Calculated properties

[BEEF-vdW] Ta2Si [I4/mcm], Pt substituting for Ta, 1 in 16 (remark: doubtful: it includes the strain energy of another functional's geometry): substitution energy = 0.49 eV
[TM] Ti2NbZn [I4/mmm], (100) surface, 7.9 Å film: WF = 4.18 eV
[rev-vdW-DF2] TaWMo [Fmm2], (100) surface, 7.9 Å film: WF = 4.30 eV
[HSEsol] CaNiAl, thin film exposing the (010) face, slab thickness of about 8 Å, indexed in the ordered cell, Ni atoms nearest the surface replaced with Co: net magnetic moment μ = 0.26 Bohr magnetons per atom
[HSE06] RhCu2Al4 [Cmmm], neutral Al vacancy (12-fold site), 42-atom cell, from the pure elements (remark: doubtful: it includes the strain energy of another functional's geometry): formation energy E_f = 2.00 eV
[AK13] ordered Ba0.2Ca0.8Se [C2/m]: hole conductivity effective mass (directional harmonic mean) = 0.643 m0
[r2SCAN] ScBiSe [P4/nmm], (110) surface, 8.1 Å thick layer: computed bandgap energy = 0.00 eV
[PBEsol] Sr2Co3O5 [Immm]: average volume per atom = 11.9 Å^3/atom
[PBEsol] CaTi2WO8 [C2/m], (100) surface, 3.5 Å film: conduction band minimum below the vacuum level = 4.70 eV
[r2SCAN] V5Ga3 [I-4m2], (100) surface, 9.1 Å film: average nearest-neighbor distance ⟨dNN⟩ = 2.557 angstrom, separation of the film's two opposite outermost atomic planes = 7.625 angstrom, closest atom–atom distance = 2.463 angstrom
[PET-OMAD-S (machine-learned potential)] half-Heusler LiZnAs, (110) surface, 8.3 Å thick layer: surface energy γ = 0.57 J/m2
[r2SCAN] LaPt2B2C [I4/mmm], (100) surface, 7.7 Å thick layer: average nearest-neighbor distance ⟨dNN⟩ = 1.921 angstrom, separation of the film's two opposite outermost atomic planes = 6.013 angstrom, closest atom–atom distance = 1.472 angstrom
[PBEsol] SbS2, ultrathin sheet: conduction band minimum below the vacuum level = 3.50 eV
[MEAM (force field)] V4Pd [Fmmm], (100) surface, 10.7 Å thick layer: surface energy γ = 2.46 J/m2
[PBEsol] SrCaSi [F-43m], (110) surface, 12.9 Å film: valence band maximum below the vacuum level = 3.14 eV
[r2SCAN] Fr4AuCl3 [Cmmm], neutral point defect V_Au, 32-atom simulation cell: average outward breathing displacement of the defect's nearest neighbours = -0.004 angstrom, maximum host-atom displacement Δr_max = 0.007 angstrom
[HSE06] SrY3Zn4 [P4/mmm], neutral point defect Sr_Y (site 1 of 3), 32-atom simulation cell: electronic density of states near the Fermi level (within about 0.4 eV) = 0.582 states/eV per atom
[r2SCAN] AgSb2Te4 [R-3m], ultrathin sheet, 1 layer thick: electronic density of states near the Fermi level (within about 0.2 eV) = 0.418 states/eV per atom
[LDA] CdInSbS [R3m], (11-20) surface, 4.4 Å thick layer: conduction band minimum below the vacuum level = 3.75 eV
[rVV10] HfZrVTeSe5 [P1]: electronic density of states near the Fermi level (within about 0.4 eV) = 0.489 states/eV per atom, spin polarization near EF = 65.25 %, largest atomic spin magnetic moment = 1.393 μ_B, energy of mixing ΔE_mix (reference states: HfZrVTe6 and HfZrVSe6, both in space group R3) = 2.661 meV per atom
[PBEsol] Au3GeSb [P-1], (010) surface, 6.2 Å thick layer: average nearest-neighbor distance ⟨dNN⟩ = 2.571 angstrom, separation of the film's two opposite outermost atomic planes = 4.275 angstrom, closest atom–atom distance = 2.484 angstrom
[AM05] pyrite-type ZnO2, point defect Cu_Zn, 1 out of 16: total spin moment ms of the cell = 1 μ_B, largest atomic spin magnetic moment = 0.509 μ_B
[v2-sregTM] YSi3 [I4/mmm], Ca substituting for Y (17-fold site), 1 in 8: electronic density of states near the Fermi level (within about 0.4 eV) = 0.338 states/eV per atom
[MACE-MPA-0 (machine-learned potential)] Sc5TiRu6 [Cmmm], neutral point defect V_Ru (next to 6 Ru, 7 Sc and 1 Ti), pure-element reservoirs, 36-atom supercell: formation energy E_f = 1.28 eV